First-principles data

Q: What does DFT (PBEsol) give for Ca2NiO4 (Fd-3m)?
A: The Voigt-Reuss-Hill Poisson ratio ν_VRH is 0.317, the isotropic aggregate V_P is 7.117 km/s, the aggregate shear-wave velocity V_S is 3.686 km/s and the Debye temperature from elastic constants is 520.7 K.

Task: estimate the DFT (PBEsol) result for Be4CdZn3Te8 (P3m1, #156).
Answer: formation energy from the elements -0.3 eV atom⁻¹

Q: What does rev-vdW-DF2 give for the (1 0 0) surface plane of IrRh3 (I4/mmm, #139) (3.8 Å slab)?
A: The WF is 5.4 eV.

Q: What does WC give for Hf5Te4 (I4/m, #87)?
A: The density of states N(E) averaged over approximately E_F ± 0.4 eV is 0.587 states/eV per atom.

Task: estimate the r2SCAN+rVV10 result for BaCoTe2O8 (C2/m, #12).
Answer: maximum site-projected spin moment 2.602 μ_B

Task: estimate the TASK result for an In dopant on a Ga site (In_Ga) (next to 2 N) in Ga3NAs2 (C2221, #20) (site fraction 1/12).
Answer: theoretical largest spacing between adjacent energy levels near the Fermi level 0.935 eV and theoretical energy gap between occupied and unoccupied states 0.935 eV

Task: estimate the r2SCAN meta-GGA result for a neutral Mg-on-Al antisite (Mg_Al) (site 1 of 2) in MgHf12Al3 (P4/mmm, #123) (32-atom supercell).
Answer: density of states N(E) averaged over approximately E_F ± 0.4 eV 0.754 states/eV per atom

Q: What does WC give for the (110) surface of MnFeAl2 (Fm-3m) (4.1 Å film) (remark: doubtful: it includes the strain energy of another functional's geometry)?
A: The surface energy γ is 1.9 J/m².